Sc2Co3Al, (10-10) film, about 9 Å thick (on the ordered crystal's own axes) by PBEsol -> lattice constant a 5.008 Å, lattice constant b 7.548 Å, mean distance to the nearest neighbour 2.445 Å, height between the outermost atoms 7.294 Å
rhombohedral Tl2MnSnCl6 (11-20) surface (space group R-3), d_slab = 14.8 Å by r²SCAN+rVV10 (remark: not the ground state; doubtful: the result may have an error that comes from the set-up or the analysis) -> largest spin moment on one atom 4.501 μB
rhombohedral Ti3VTe8 (space group R-3m), isolated sheet, 1 monolayer by r²SCAN+D3(BJ) -> mean distance to the nearest neighbour 2.751 Å, height between the outermost atoms 3.459 Å, lattice constant a 7.468 Å
Fe5Ni (space group C2/m) by MACE-MPA-0 (machine-learned potential) (remark: not the ground state) -> lowest optical phonon at the zone centre (negative if imaginary) 106.2 cm⁻¹
tetragonal Ti5CuAl4 (101) surface (space group P4/mmm), d_slab = 8.3 Å by EAM (force field) -> surface energy 1.32 J/m2
tetragonal TiTaMo2 (110) surface (space group P4mm), d_slab = 11.1 Å by mBEEF (remark: doubtful: it includes the strain energy of another functional's geometry) -> surface energy 2.49 J/m2
triclinic ScInN2 (space group P1), neutral Sc self-interstitial (Sc_i), 24-atom simulation cell, with respect to the elemental phases by TPSS (remark: doubtful: it includes the strain energy of another functional's geometry) -> formation energy 1.43 eV
monoclinic LiTlZnSe2 (110) surface (space group C2/m), d_slab = 11.6 Å by SG4 -> calculated band gap 1.74 eV
Ba3Cu3Si2 (space group R-3m), neutral Ba vacancy (18-fold site), 32-atom cell by r2SCAN -> density of states within about 0.4 eV of the Fermi level 0.326 states/eV per atom
tetragonal TaRhAl2 (110) surface (space group P4/mmm), d_slab = 4.1 Å by HSEsol -> calculated band gap 0.00 eV
trigonal Ba3Hf2VO9 (space group P-3m1), neutral vanadium antisite on the Hf site, supercell of 30 atoms by r2SCAN -> mean outward shift of the defect site's first shell of neighbours -0.084 Å, largest shift of a host atom 0.098 Å
Ni2Ge3O8 (space group C2/m), (110) surface, 14.6 Å film by r²SCAN+rVV10 -> net magnetic moment 0.31 μB/atom
hexagonal SrTe (10-10) surface (space group P63/mmc), d_slab = 4.0 Å by PBEsol -> surface energy 0.44 J/m2
orthorhombic La2Pd3AuSb4 (space group C222), Si substitutional on Sb (Si_Sb) (site 2 of 3), site fraction 1/12 by PBEsol -> substitution energy -0.22 eV
Cu3V2O8, (001) film, about 12 Å thick, with S for the outermost O by r2SCAN -> density of states within about 0.2 eV of the Fermi level 0.412 states/eV per atom, spin polarisation near the Fermi level -7.05 %, largest spin moment on one atom 0.609 μB
MnTiVSe4 (space group P1) by r²SCAN+rVV10 -> largest spin moment on one atom 4.387 μB